Computed values

HSE06 hybrid DFT gives Ba₇CrNb₄V₄O₂₄ (C2, #5) a net magnetic moment μ of 0.00 Bohr magnetons per atom.

r2SCAN meta-GGA gives a (101̄2) slab of Mo₂Co₃Si (P6₃/mmc, #194) an E_surf of 2.81 J/m^2.